Compound	Symmetry	Theory	Remark	ΔH_f [eV per atom]
Ta6Pt7	R-3m	OFR2	doubtful: it includes the strain energy of another functional's geometry	-0.4
trigonal Al₂Co₂Ge	P-3m1	hybrid DFT (HSE06)	doubtful: it includes the strain energy of another functional's geometry	-0.2